Sr2TiRuO6 (space group P4/mmm), +3.6% biaxial strain in the (100) plane
functional: HSEsol
max. atomic spin moment ms: 0.847 μ_B